DFT results

Ni2Pt (space group P2/m) (under biaxial strain of +1.5% in the (001) plane) was studied in PBEsol, where its V/N equals 12.3 Å^3/atom.